Calculated properties

(N, F) co-doped SrTiO₃ perovskite (1 N and 1 F on O sites per 8 f.u.), lowest arrangement found, stress-free, space group P1, pseudocubic axes a ≤ b ≤ c
functional: PBEsol on r²SCAN+rVV10 geometries
remark: not checked against measurements; its symmetry isn't settled
mean Born effective charge Z*_aa of O: -3.31 e
average Born effective charge of O along the b axis: -3.32 e
avg. O Born effective charge (BEC, cc component): -2.87 e
mean Born effective charge Z*_aa of N: -1.91 e
average Born effective charge of N along the b axis: -1.91 e
avg. N Born effective charge (BEC, cc component): -6.28 e

perovskite-type BaTiO₃, (001) film clamped to the lattice of SrMoO3, space group Cm, pseudocubic axes a ≤ b
functional: PBEsol on r²SCAN+rVV10 geometries
remark: not checked against measurements
mean Born effective charge Z*_aa of O: -3.15 e
average Born effective charge of O along the b axis: -3.15 e
avg. O Born effective charge (BEC, cc component): -2.81 e

(111)-oriented SrTiO₃/CaHfO₃ perovskite superlattice, 1 and 1 cation planes in turn, stress-free, space group Pc, pseudocubic axes a ≤ b ≤ c
functional: PBEsol on r²SCAN+rVV10 geometries
remark: not checked against measurements
mean Born effective charge Z*_aa of O: -2.91 e
average Born effective charge of O along the b axis: -2.92 e
avg. O Born effective charge (BEC, cc component): -2.92 e

TiO₂ in the rutile structure with Sc on 2 of the Ti sites and 1 O site left vacant in 8 formula units, lowest arrangement found, (001) film at 0% biaxial strain, space group Imm2, the ideal rutile cell's axes a ≤ b
functional: PBEsol on r²SCAN+rVV10 geometries
remark: not checked against measurements
mean Born effective charge Z*_aa of O: -2.70 e
average Born effective charge of O along the b axis: -2.70 e
avg. O Born effective charge (BEC, cc component): -3.12 e

Be-alloyed rock-salt MgO containing 4 Be in place of Mg per 16 formula units, one quasi-random cell, (001) film at +2% biaxial strain, space group P1, pseudocubic axes a ≤ b
functional: PBEsol on r²SCAN+rVV10 geometries
remark: not checked against measurements
mean Born effective charge Z*_aa of O: -1.95 e
average Born effective charge of O along the b axis: -1.95 e
avg. O Born effective charge (BEC, cc component): -1.94 e

perovskite (SrTiO₃)_4 containing 1 Sr-site La and 1 Ti-site Al, lowest arrangement found, (001) film clamped to the lattice of SrRuO3, space group P1, pseudocubic axes a ≤ b
functional: PBEsol on r²SCAN+rVV10 geometries
remark: not checked against measurements; for one orientation of the dopants
mean Born effective charge Z*_aa of O: -2.96 e
average Born effective charge of O along the b axis: -2.90 e
avg. O Born effective charge (BEC, cc component): -2.98 e

Sr₃Hf₂O₇ member of the Ruddlesden-Popper homologous series, (001) film at +2% biaxial strain, space group Cmc21, the ideal Ruddlesden-Popper cell's axes a ≤ b
functional: PBEsol on r²SCAN+rVV10 geometries
remark: not checked against measurements
mean Born effective charge Z*_aa of O: -2.64 e
average Born effective charge of O along the b axis: -2.64 e
avg. O Born effective charge (BEC, cc component): -2.62 e

rutile TiO2 with 4 Sc for Ti and 4 Ta for Ti in 8 formula units, lowest arrangement found, stress-free, space group P-421m, the ideal rutile cell's axes a ≤ b
functional: PBEsol on r²SCAN+rVV10 geometries
remark: not checked against measurements
mean Born effective charge Z*_aa of O: -2.80 e
average Born effective charge of O along the b axis: -2.80 e
avg. O Born effective charge (BEC, cc component): -3.09 e

rutile TiO2 with 2 Sc for Ti and 1 O vacancy in 8 formula units, lowest arrangement found, (110) film clamped to the lattice of IrO2, space group Imm2, the ideal rutile cell's axes a ≤ b
functional: PBEsol on r²SCAN+rVV10 geometries
remark: not checked against measurements; for one orientation of the dopants
mean Born effective charge Z*_aa of O: -2.69 e
average Born effective charge of O along the b axis: -2.69 e
avg. O Born effective charge (BEC, cc component): -3.05 e

Sr₂TiO₄ member of the Ruddlesden-Popper homologous series, stress-free, space group I4/mmm, the ideal Ruddlesden-Popper cell's axes a ≤ b
functional: PBEsol on r²SCAN+rVV10 geometries
remark: not checked against measurements
mean Born effective charge Z*_aa of O: -2.95 e
average Born effective charge of O along the b axis: -2.95 e
avg. O Born effective charge (BEC, cc component): -2.64 e

TiO₂ in the rutile structure with B on 2 of the Ti sites and 1 O site left vacant in 8 formula units, lowest arrangement found, stress-free, space group P1, the ideal rutile cell's axes a ≤ b
functional: PBEsol on r²SCAN+rVV10 geometries
remark: not checked against measurements; the rutile cell is probably only metastable
mean Born effective charge Z*_aa of O: -2.40 e
average Born effective charge of O along the b axis: -2.20 e
avg. O Born effective charge (BEC, cc component): -3.05 e

anatase TiO2 with 1 Hf for Ti in 8 formula units, (001) film at 0% biaxial strain, space group P-42m, the ideal anatase cell's axes a ≤ b
functional: PBEsol on r²SCAN+rVV10 geometries
remark: not checked against measurements
mean Born effective charge Z*_aa of O: -3.19 e
average Born effective charge of O along the b axis: -3.19 e
avg. O Born effective charge (BEC, cc component): -2.79 e

perovskite-type LaAlO₃, (111) film at 0% biaxial strain, space group C2/c, pseudocubic axes a ≤ b ≤ c
functional: PBEsol on r²SCAN+rVV10 geometries
remark: not checked against measurements; its symmetry isn't settled
mean Born effective charge Z*_aa of O: -2.43 e
average Born effective charge of O along the b axis: -2.46 e
avg. O Born effective charge (BEC, cc component): -2.46 e

Ruddlesden-Popper Sr2TiO4 with 1 La for Sr and 1 Sc for Ti in 4 formula units, lowest arrangement found, stress-free, space group P1, the ideal Ruddlesden-Popper cell's axes a ≤ b
functional: PBEsol on r²SCAN+rVV10 geometries
remark: not checked against measurements
mean Born effective charge Z*_aa of O: -2.81 e
average Born effective charge of O along the b axis: -2.84 e
avg. O Born effective charge (BEC, cc component): -2.63 e

Ruddlesden-Popper Ca2HfO4, stress-free, space group Pbca, the ideal Ruddlesden-Popper cell's axes a ≤ b
functional: PBEsol on r²SCAN+rVV10 geometries
remark: not checked against measurements
mean Born effective charge Z*_aa of O: -2.54 e
average Born effective charge of O along the b axis: -2.54 e
avg. O Born effective charge (BEC, cc component): -2.46 e

rutile TiO₂ with 3 Ti replaced by Zr in a supercell of 8 formula units, one quasi-random cell, stress-free, space group Cm, the ideal rutile cell's axes a ≤ b
functional: PBEsol on r²SCAN+rVV10 geometries
remark: not checked against measurements
mean Born effective charge Z*_aa of O: -2.89 e
average Born effective charge of O along the b axis: -2.86 e
avg. O Born effective charge (BEC, cc component): -3.51 e

perovskite-type BaTiO₃, (001) film at +1% biaxial strain, space group Amm2, pseudocubic axes a ≤ b
functional: PBEsol on r²SCAN+rVV10 geometries
remark: not checked against measurements
mean Born effective charge Z*_aa of O: -2.87 e
average Born effective charge of O along the b axis: -2.87 e
avg. O Born effective charge (BEC, cc component): -3.20 e

rutile TiO₂–ZrO₂ with (001) superlattice ordering, 5 and 1 cation planes in turn, stress-free, space group Cmcm, the ideal rutile cell's axes a ≤ b
functional: PBEsol on r²SCAN+rVV10 geometries
remark: not checked against measurements; the rutile cell can't hold a distortion that may lower it
mean Born effective charge Z*_aa of O: -2.99 e
average Born effective charge of O along the b axis: -2.99 e
avg. O Born effective charge (BEC, cc component): -3.63 e

rutile TiO₂ with 1 Ti replaced by Si in a supercell of 8 formula units, (110) film at +2% biaxial strain, space group C2, the ideal rutile cell's axes a ≤ b
functional: PBEsol on r²SCAN+rVV10 geometries
remark: not checked against measurements; for one orientation of the dopants
mean Born effective charge Z*_aa of O: -2.85 e
average Born effective charge of O along the b axis: -2.85 e
avg. O Born effective charge (BEC, cc component): -3.50 e

anatase TiO2 with 1 Y for Ti and 1 F for O in 8 formula units, lowest arrangement found, stress-free, space group Cm, the ideal anatase cell's axes a ≤ b
functional: PBEsol on r²SCAN+rVV10 geometries
remark: not checked against measurements; functionals give different space groups
mean Born effective charge Z*_aa of O: -2.83 e
average Born effective charge of O along the b axis: -3.24 e
avg. O Born effective charge (BEC, cc component): -2.81 e
mean Born effective charge Z*_aa of F: -3.53 e
average Born effective charge of F along the b axis: -0.87 e
avg. F Born effective charge (BEC, cc component): -0.88 e